Ru2Si (Pnma, no. 62), Ru excess of 0.2 at.%
functional: RPBE + dilute-defect thermodynamics
remark: the same calculation in r2SCAN missed its lab check on diffusion in compounds; a lower path may exist
effective activation energy at 300 °C of diffusion by the Ru antisite-vacancy pair, formation plus migration (along a): 4.78 eV
effective activation energy at 300 °C of diffusion by the Si antisite-vacancy pair, formation plus migration (along a): 4.86 eV
effective activation energy at 300 °C of diffusion by the divacancy, formation plus migration (along a): 4.82 eV
effective activation energy at 300 °C of diffusion by the Ru interstitial, formation plus migration (along a): 4.15 eV
effective activation energy at 300 °C of diffusion by the Si interstitial, formation plus migration (along a): 4.41 eV